Calculated properties

With DFT (PBEsol), we obtain for Hf2Zr7TiZn10 (I4mm) a B0 of 121 GPa.

Calculations on Zn2HfSiO6 (R3) with MACE-MPA-0 (machine-learned potential) yield a B0 of 205 GPa.

With PET-OMAD-S (machine-learned potential), we obtain for W2OsTe4 (P-1) a B0 of 45 GPa.

With DFT-LDA, we obtain for Mg5S4Se (I4/mmm) a B0 of 80 GPa.

With DFT (r2SCAN), we obtain for Pb2HgO2Cl2 (C2/m) a B0 of 31 GPa.

With DFT (PBEsol), we obtain for Ta4Nb2VC7 (R3m) a B0 of 332 GPa.

With PET-OMat-S (machine-learned potential), we obtain for Cu2CdSiSe3Te (Cm) a B0 of 56 GPa.

Calculations on GaAl3P2Sb2 (Cm) with DFT (r2SCAN) yield a B0 of 68 GPa.